Calculated properties

TaV5C4 (space group C2/m), (100) surface, 12.3 Å film
functional: DFT-r2SCAN
calculated band gap: 0.00 eV

MgFeIr2 (space group P4/mmm), neutral Ir vacancy, 32-atom cell
functional: PBEsol+DMFT
largest paramagnetic-state d-shell local moment at long times: 1.528 Bohr magnetons
max. d-shell μ_inst: 2.264 Bohr magnetons

N₂Sc₃Sn (space group P6₃/mmc, hexagonal), O substitutional on N, 1 out of 12
functional: DFT-HSE06
density of states N(E) averaged over approximately EF ± 0.4 eV: 0.214 states/eV per atom

Co₂Ni, thin film exposing the (001) face, roughly 10 Å in thickness, corresponding to a {100} face of the cubic parent
functional: DFT-PBEsol
density of states N(E) averaged over approximately EF ± 0.2 eV: 1.162 states/eV per atom
max. atomic spin moment ms: 1.910 Bohr magnetons

YLu3Sc4In2N10 (space group C2)
functional: DFT-PBEsol
hole conductivity effective mass (directional harmonic mean): 0.436 m₀
ΔH_mix relative to Y₂Sc₂InN₅ (C2) and Lu₂Sc₂InN₅ (C2): -2.415 meV/atom

lead tetroxide (Pb₃O₄) (space group Pbam, orthorhombic), (100) face, film 13.6 angstroms in thickness
functional: DFT-r2SCAN
surface formation energy: 0.32 J/m^2

Pd₄RuTi₃ (space group P4/mmm, tetragonal), (110) face, film 11.2 angstroms in thickness
functional: r2SCAN+D3(BJ)
work function φ: 4.43 eV

C₂Ge₅Sn₃ (space group Imm2, orthorhombic), (100) face, film 7.7 angstroms in thickness
functional: r2SCAN+rVV10
remark: doubtful: it includes the strain energy of another functional's geometry
surface formation energy: 0.87 J/m^2